Simulation summary

bulk solid InF$_3$ (space group R-3c), etch reaction InF3(s) + 2 Hdmae(g) → InF(dmae)2(g) + 2 HF(g) (dmae = 2-dimethylaminoethoxide) / rev-vdW-DF2//r2SCAN+rVV10 (remark: only r2SCAN+rVV10 has a lab check's verdict) / overall reaction energy per atom removed: 1.75 eV
(100) HfF$_4$ surface, reaction Hf* + 4 F* + 4 H2O(g) → Hf vacancy + Hf(OH)4(g) + 4 HF(g) at a top Hf atom (originally bonded to 6 F), 1.52 nm² slab cell / rev-vdW-DF2//r2SCAN+rVV10 (remark: r2SCAN+rVV10 missed its lab check on which materials etch) / overall reaction energy per atom removed: 4.88 eV
bulk solid ZrF$_4$ (space group C2/c), etch reaction ZrF4(s) + H2O(g) → ZrF3(OH)(g) + HF(g) / RPBE//r2SCAN+rVV10 (remark: only r2SCAN+rVV10 has a lab check's verdict) / overall reaction energy per atom removed: 0.94 eV
surface-fluorinated rutile-type SnO$_2$(110) with an areal F density of 9.3 nm⁻², reaction Sn* + 4 F* + 4 Zn(C2H5)2(g) → Sn vacancy + Sn(C2H5)4(g) + 4 ZnF(C2H5)(g) at a top Sn atom (originally bonded to 5 O and 1 F), 1.29 nm² slab cell / HSE06-D3(BJ)//r2SCAN+rVV10 (remark: r2SCAN+rVV10 missed its lab check on which materials etch; sensitive to the slab's thickness) / overall reaction energy per atom removed: 3.75 eV
SnF4(001), reaction Sn* + 4 F* + 4 Htfac(g) → Sn vacancy + Sn(tfac)4(g) + 4 HF(g) (tfac = trifluoroacetylacetonate) at a top Sn atom (originally bonded to 6 F), 1.65 nm² cell / RPBE//r2SCAN+rVV10 (remark: r2SCAN+rVV10 missed its lab check on which materials etch) / overall reaction energy per atom removed: 3.27 eV
($\bar{1}$11) HfF$_4$ surface, reaction Hf* + 4 F* + Hacac(g) → Hf vacancy + HfF3(acac)(g) + HF(g) at a top Hf atom (originally bonded to 6 F), 1.78 nm² slab cell / r2SCAN+rVV10 (remark: this method missed its lab check on which materials etch) / overall reaction energy per atom removed: 2.66 eV
bulk solid LaCl$_3$ (space group P63/m), etch reaction LaCl3(s) + dmpe(g) → LaCl3(dmpe)(g) (dmpe = 1,2-bis(dimethylphosphino)ethane) / rev-vdW-DF2//r2SCAN+rVV10 (remark: only r2SCAN+rVV10 has a lab check's verdict) / overall reaction energy per atom removed: 1.36 eV
bulk solid CrF$_3$ (space group R-3c), etch reaction CrF3(s) + 3 Hhfac(g) → Cr(hfac)3(g) + 3 HF(g) / RPBE//r2SCAN+rVV10 (remark: only r2SCAN+rVV10 has a lab check's verdict) / overall reaction energy per atom removed: 0.22 eV
β-PbF2(111), reaction Pb* + 2 F* + 2 HCOOH(g) → Pb vacancy + Pb(HCOO)2(g) + 2 HF(g) at a top Pb atom (originally bonded to 7 F), 1.35 nm² cell / rev-vdW-DF2//r2SCAN+rVV10 (remark: r2SCAN+rVV10 missed its lab check on which materials etch; may include a rearrangement of the surface; the vacancy's form may be peculiar to r2SCAN+rVV10) / overall reaction energy per atom removed: 2.94 eV
surface-fluorinated monoclinic HfO$_2$($\bar{1}$11) (F coverage: 18.3 atoms/nm²), reaction Hf* + 4 F* + 2 H2O(g) → Hf vacancy + HfF2(OH)2(g) + 2 HF(g) at a top Hf atom (originally bonded to 6 F; already out on the surface, 6.3 Å from its lattice site), rebuilt surface geometry, in-plane cell area 1.31 nm² / RPBE//r2SCAN+rVV10 (remark: r2SCAN+rVV10 missed its lab check on which materials etch; the surface has many rebuilt forms, and lower ones may exist; the surface is metastable, as it has a lower form) / overall reaction energy per atom removed: 2.02 eV
bulk YF3 (space group Pnma), etch reaction YF3(s) + 2 PMe3(g) → YF3(PMe3)2(g) / rev-vdW-DF2//r2SCAN+rVV10 (remark: only r2SCAN+rVV10 has a lab check's verdict) / overall reaction energy per atom removed: 2.18 eV
bulk FeCl2 (space group C2/m), etch reaction FeCl2(s) + 2 pyridine(g) → FeCl2(py)2(g) (py = pyridine) / HSE06-D3(BJ)//r2SCAN+rVV10 (remark: only r2SCAN+rVV10 has a lab check's verdict) / overall reaction energy per atom removed: -0.16 eV
(0001) LaF$_3$ surface, reaction La* + 3 F* + 2 H2O(g) → La vacancy + LaF(OH)2(g) + 2 HF(g) at a top La atom (originally bonded to 9 F), 1.33 nm² slab cell / ωB97M-V//r2SCAN+rVV10 (remark: r2SCAN+rVV10 missed its lab check on which materials etch) / overall reaction energy per atom removed: 7.87 eV
bulk solid CoF$_2$ (space group P42/mnm), etch reaction CoF2(s) + Hacac(g) → CoF(acac)(g) + HF(g) / RPBE//r2SCAN+rVV10 (remark: only r2SCAN+rVV10 has a lab check's verdict) / overall reaction energy per atom removed: 0.87 eV
(10$\bar{1}$4) MnCl$_2$ surface, reaction Mn* + 2 Cl* + Hacnac(g) → Mn vacancy + MnCl(acnac)(g) + HCl(g) (acnac = 4-iminopent-2-en-2-olate) at a top Mn atom (originally bonded to 5 Cl), 1.58 nm² slab cell / HSE06-D3(BJ)//r2SCAN+rVV10 (remark: r2SCAN+rVV10 missed its lab check on which materials etch) / overall reaction energy per atom removed: 2.99 eV
bulk-phase Ni (space group Fm-3m), etch reaction Ni(s) + 2 HCl(g) + N2H4(g) → NiCl2(N2H4)(g) + H2(g) / r2SCAN+rVV10 / overall reaction energy per atom removed: -0.33 eV
(111) SrF$_2$ surface, reaction Sr* + 2 F* + 2 SiI4(g) → Sr vacancy + SrI2(g) + 2 SiFI3(g) at a top Sr atom (originally bonded to 7 F), 1.29 nm² slab cell / ωB97M-V//r2SCAN+rVV10 (remark: r2SCAN+rVV10 missed its lab check on which materials etch) / overall reaction energy per atom removed: 4.84 eV
bulk CuBr (space group F-43m), etch reaction CuBr(s) + pyridine(g) → CuBr(py)(g) (py = pyridine) / r2SCAN+rVV10 / overall reaction energy per atom removed: 0.40 eV
bulk solid GaF$_3$ (space group R-3c), etch reaction GaF3(s) + 3 C2H6(g) → Ga(C2H5)3(g) + 3 HF(g) / rev-vdW-DF2//r2SCAN+rVV10 (remark: only r2SCAN+rVV10 has a lab check's verdict) / overall reaction energy per atom removed: 5.20 eV
CoCl$_2$(10$\bar{1}$4) with a single extra CoCl$_2$ formula unit, reaction Co* + 2 Cl* + 2 THF(g) → CoCl2(THF)2(g) at the added Co atom (originally bonded to 4 Cl), 1.49 nm² slab cell / HSE06-D3(BJ)//r2SCAN+rVV10 (remark: not checked against measurements) / overall reaction energy per atom removed: -0.54 eV
fluorinated α-Al2O3(0001), with 10.2 F per nm², reaction Al* + 3 F* + 2 NMe3(g) → Al vacancy + AlF3(NMe3)2(g) at a top Al atom (originally bonded to 3 F and 3 O), in a rebuilt form of the surface, 1.37 nm² cell / HSE06-D3(BJ)//r2SCAN+rVV10 (remark: not checked against measurements; the surface has many rebuilt forms, and lower ones may exist) / overall reaction energy per atom removed: 1.63 eV
bulk solid NiF$_2$ (space group P42/mnm), etch reaction NiF2(s) + H(Me2amd)(g) → NiF(Me2amd)(g) + HF(g) (Me2amd = N,N'-dimethylacetamidinate) / r2SCAN+rVV10 / overall reaction energy per atom removed: 3.09 eV
fluorinated anatase TiO$_2$ (101) slab with 10.3 F atoms per square nanometre, reaction Ti* + 4 F* + 3 H2(g) → Ti vacancy + TiH3F(g) + 3 HF(g) at a top Ti atom (originally bonded to 4 O and 2 F), 1.16 nm² slab cell / RPBE//r2SCAN+rVV10 (remark: r2SCAN+rVV10 missed its lab check on which materials etch) / overall reaction energy per atom removed: 7.50 eV
bulk CuCl (space group F-43m), etch reaction CuCl(s) + Hhfac(g) → Cu(hfac)(g) + HCl(g) / r2SCAN+rVV10 / overall reaction energy per atom removed: 2.52 eV